Computed values

We ran r2SCAN-D4//ωB97X-D3(BJ) on the gas-phase dissociative ionization e⁻ + AlH2F → AlH2⁺ + F + 2 e⁻ (remark: not checked against measurements) and found that its thermochemical threshold energy at 0 K is 13.93 eV.
When an O atom (bonded to 2 Ga and 1 Zn; 3.30 Å from the defect) at an O vacancy holding one H (charge +1; as H on metal; the missing O was bonded to 1 In and 2 Zn; nearest metals Zn at 2.0 Å, In at 2.1 Å, Zn at 2.3 Å, Ga at 2.8 Å and Ga at 3.0 Å) in amorphous InGaZnO4 is calculated with DFT (r2SCAN) (remark: not checked against measurements; a learned potential made the glass; without the cell's charged background, about 0.2 eV higher per unit of positive charge; with the core hole its sign may differ), the initial-state O 1s binding-energy shift (relative to its element's mean in the defect-free film) is 0.11 eV and the initial-state O 1s binding-energy shift (relative to the same atom without the defect) is 0.16 eV.
When a single Rh adatom on a pseudomorphic Rh monolayer on Ru(0001) is calculated with r2SCAN+rVV10 (remark: not checked against measurements; the added element's arrangement is assumed), the hopping diffusion barrier in the easiest direction is 0.143 eV.
We ran ωB97M-V//ωB97X-D3(BJ) on the gas-phase dissociation [(NbCl5)2]⁻ → NbCl5⁻ + NbCl5 (remark: not checked against measurements) and found that its dissociation energy at 0 K is 1.15 eV.
We ran hybrid DFT (HSE06) on Ir replacing Ga (IrGa) in zinc-blende GaAs and found that its zero phonon line (electron capture at charge +1) is 0.88 eV.
When a slab of Pca2_1 HfO2(001) in contact on both sides with the Si face of short-circuited MoSi2(001) electrodes (8 cation planes thick, tetragonal MoSi2 strained to fit the film, abrupt single-domain model, polarization counted from cubic fluorite, at the interface that the polarization points toward) is calculated with r2SCAN+rVV10 (remark: not checked against measurements; the film reconstructed here), the areal density of contacts from the film's Hf to the electrode's Mo is 5.7 per nm², the shortest length of contacts from the film's Hf to the electrode's Mo is 3.44 Å and the mean length of contacts from the film's Hf to the electrode's Mo is 3.70 Å.
When SiHCl3 adsorbed on bare β-Ga2O3(010) (coverage 0.73 per nm², reacted: split into SiHCl2 (on Ga and O) and Cl (on Ga), 1 Si-Cl bond opened) is calculated with HSE06-D3//r2SCAN+rVV10 (remark: not checked against measurements; the surface is metastable, as it has a lower form; other products may be lower), the reactive adsorption energy from the gas (negative if exothermic) is -3.45 eV.
We ran hybrid DFT (HSE06) on a Si atom (bonded to 3 O at 1.61 to 1.65 Å and 1 C at 1.91 Å; 0.7 Å into the amorphous SiO2 from the interface) in a stack of nitrided SiO2 on 4H-SiC(11-20) (remark: one small model of the interface) and found that its intrinsic-atomic-orbital (IAO) charge of Si (ground state) is 1.65 e.